First-principles data

In2NiMg8 [Immm] / r2SCAN / G 25.5 GPa / Young's modulus (Y) 64.9 GPa / transverse contraction ratio 0.27 / crystal density 3.47 g cm⁻³ / bulk modulus −V(∂P/∂V) 47.2 GPa / universal anisotropy factor AU 0.61